compound; space group; case; functional; remark; result
Cd2LaNSi; Cmcm; -; DFT (LDA); -; average DOS within approximately ±0.2 eV of the Fermi level 0.243 states/eV per atom
GeMnSe4; C2/m; -; DFT-HSE06; -; "average DOS within approximately ±0.2 eV of the Fermi level 0.118 states/eV per atom; spin polarisation in the vicinity of the Fermi level 47.53 %; largest on-site spin moment 3.641 Bohr magnetons"
Ir2Mo5Ti; P-4m2; under uniaxial strain of +4.5% in the [100] direction; DFT-PBEsol; -; "average DOS within approximately ±0.2 eV of the Fermi level 1.082 states/eV per atom; energy relative to the unstrained structure 37.19 meV per atom; uniaxial stress σ (positive in tension) 16.94 GPa"
PuRh2Si2; I4/mmm; ε_biax = +3% in the (100) plane; PBEsol+SOC; not the ground state; "average DOS within approximately ±0.2 eV of the Fermi level 1.523 states/eV per atom; largest on-site spin moment 4.594 Bohr magnetons; maximum absolute local orbital moment 2.596 Bohr magnetons"